{"formula": "MgCd2Zn3S6", "sg": "Pmm2", "xc": "r²SCAN", "directionally averaged hole effective mass (harmonic mean) [m₀]": 0.527}
{"formula": "lithium indium oxide", "sg": "I-42d", "xc": "r²SCAN", "directionally averaged hole effective mass (harmonic mean) [m₀]": 0.929, "largest normal-mode wavenumber at the simulation cell's Brillouin-zone center [1/cm]": 613.4}
{"formula": "SrRuZnH6", "sg": "R3m", "xc": "GGA-PBEsol", "directionally averaged hole effective mass (harmonic mean) [m₀]": 5.142, "G_H [GPa]": 11.61, "Hill-averaged Young's modulus [GPa]": 32.37, "C11 [GPa]": 110.8, "C12 [GPa]": 36.23}
{"formula": "SrLi2SiTe4", "sg": "I222", "xc": "TASK", "directionally averaged hole effective mass (harmonic mean) [m₀]": 0.536}
{"formula": "RbInSbH", "sg": "P3m1", "xc": "r2SCAN+D3(BJ)", "directionally averaged hole effective mass (harmonic mean) [m₀]": 0.160}
{"formula": "SrPbSe2", "sg": "P4/mmm", "xc": "GGA-PBEsol", "directionally averaged hole effective mass (harmonic mean) [m₀]": 0.128, "G_H [GPa]": 27.22, "Hill-averaged Young's modulus [GPa]": 69.07, "Poisson's ratio (Voigt–Reuss–Hill average)": 0.269, "polycrystalline longitudinal sound velocity [km/s]": 3.647}
{"formula": "NaBeP", "sg": "P4/nmm", "xc": "GGA-PBEsol", "directionally averaged hole effective mass (harmonic mean) [m₀]": 0.360, "G_H [GPa]": 38.08, "Hill-averaged Young's modulus [GPa]": 92.25, "C11 [GPa]": 137.3, "C12 [GPa]": 22.80}
{"formula": "K2SnGeTe4", "sg": "Fmm2", "xc": "EV93", "remark": "doubtful", "directionally averaged hole effective mass (harmonic mean) [m₀]": 1.104}
{"formula": "In2LuAlSe2S4", "sg": "P1", "xc": "r²SCAN", "directionally averaged hole effective mass (harmonic mean) [m₀]": 0.922, "largest normal-mode wavenumber at the simulation cell's Brillouin-zone center [1/cm]": 334.7, "energy of mixing ΔE_mix (reference states: In2LuAlS6 and In2LuAlSe6, both in space group R3) [meV per atom]": 8.714}
{"formula": "LaAs2O4Br", "sg": "P4/mmm", "xc": "LDA", "directionally averaged hole effective mass (harmonic mean) [m₀]": 0.886}
{"formula": "AlIn4P4Sb", "sg": "P1", "xc": "HISS", "directionally averaged hole effective mass (harmonic mean) [m₀]": 0.218, "G_H [GPa]": 38.81, "Hill-averaged Young's modulus [GPa]": 98.88, "largest normal-mode wavenumber at the simulation cell's Brillouin-zone center [1/cm]": 422.0, "energy of mixing ΔE_mix (reference states: In5P4Sb and Al5P4Sb, both in space group I-4) [meV per atom]": 2.499, "Poisson's ratio (Voigt–Reuss–Hill average)": 0.274}
{"formula": "NaTl2GaF6", "sg": "P-3m1", "xc": "TASK", "remark": "doubtful", "directionally averaged hole effective mass (harmonic mean) [m₀]": 2.198}
{"formula": "Fr2K4I4BrCl", "sg": "Cm", "xc": "r²SCAN", "remark": "doubtful", "directionally averaged hole effective mass (harmonic mean) [m₀]": 1.969}
{"formula": "TiPd2O6", "sg": "P-31m", "xc": "AK13", "remark": "doubtful", "directionally averaged hole effective mass (harmonic mean) [m₀]": 2.086}
{"formula": "Ca2AlIn3O8", "sg": "Pm", "xc": "rMS-RPBEl", "remark": "doubtful", "directionally averaged hole effective mass (harmonic mean) [m₀]": 2.252}
{"formula": "CsIn3Br4", "sg": "Cmmm", "xc": "rev-vdW-DF2", "remark": "doubtful", "directionally averaged hole effective mass (harmonic mean) [m₀]": 0.360}
{"formula": "GaAl2P2Sb", "sg": "I-4m2", "xc": "vdW-DF3-opt2", "directionally averaged hole effective mass (harmonic mean) [m₀]": 0.224}
{"formula": "FrLiS", "sg": "Cmcm", "xc": "GGA-PBEsol", "directionally averaged hole effective mass (harmonic mean) [m₀]": 1.191, "G_H [GPa]": 5.08, "Hill-averaged Young's modulus [GPa]": 13.60, "Poisson's ratio (Voigt–Reuss–Hill average)": 0.337, "polycrystalline longitudinal sound velocity [km/s]": 2.233}
{"formula": "NaYIn2Cl6", "sg": "R3", "xc": "EV93", "directionally averaged hole effective mass (harmonic mean) [m₀]": 2.400}
{"formula": "Cs2KNaOAt2", "sg": "Immm", "xc": "GGA-PBEsol", "remark": "doubtful", "directionally averaged hole effective mass (harmonic mean) [m₀]": 2.098}
{"formula": "Ag2SbAlTe4", "sg": "I-4", "xc": "BEEF-vdW", "directionally averaged hole effective mass (harmonic mean) [m₀]": 0.491}
{"formula": "Ba2RhTaO6", "sg": "Fm-3m", "xc": "HSE", "remark": "doubtful", "directionally averaged hole effective mass (harmonic mean) [m₀]": 2.015}
{"formula": "CuAl3As2S2", "sg": "P-4m2", "xc": "GGA-PBEsol", "directionally averaged hole effective mass (harmonic mean) [m₀]": 0.437, "G_H [GPa]": 36.47, "Hill-averaged Young's modulus [GPa]": 95.02, "C11 [GPa]": 144.2, "C12 [GPa]": 36.62}
{"formula": "BeZn3S2Te2", "sg": "Amm2", "xc": "r²SCAN", "directionally averaged hole effective mass (harmonic mean) [m₀]": 0.338, "largest normal-mode wavenumber at the simulation cell's Brillouin-zone center [1/cm]": 450.0}
{"formula": "YSbO3", "sg": "R3m", "xc": "LMBJ", "remark": "doubtful", "directionally averaged hole effective mass (harmonic mean) [m₀]": 2.761}
{"formula": "Sr4Mg2BiAsSb2", "sg": "Pm", "xc": "GGA-PBEsol", "directionally averaged hole effective mass (harmonic mean) [m₀]": 0.514, "G_H [GPa]": 14.85, "Hill-averaged Young's modulus [GPa]": 38.71, "Poisson's ratio (Voigt–Reuss–Hill average)": 0.303, "polycrystalline longitudinal sound velocity [km/s]": 3.304}
{"formula": "hafnium germanate", "sg": "Pmmm", "xc": "r²SCAN", "directionally averaged hole effective mass (harmonic mean) [m₀]": 2.092}
{"formula": "AgAlSiO4", "sg": "I-4", "xc": "SCAN", "remark": "doubtful", "directionally averaged hole effective mass (harmonic mean) [m₀]": 4.671}
{"formula": "Tl3FBr2", "sg": "Immm", "xc": "LDA", "directionally averaged hole effective mass (harmonic mean) [m₀]": 0.428}
{"formula": "Na2ZnGeSe4", "sg": "Pc", "xc": "GGA-PBEsol", "remark": "doubtful", "directionally averaged hole effective mass (harmonic mean) [m₀]": 0.601}
{"formula": "InSeS", "sg": "P21/c", "xc": "MS-B86bl", "directionally averaged hole effective mass (harmonic mean) [m₀]": 1.211}
{"formula": "LaGaOSe2", "sg": "Pbcm", "xc": "LDA", "directionally averaged hole effective mass (harmonic mean) [m₀]": 0.413}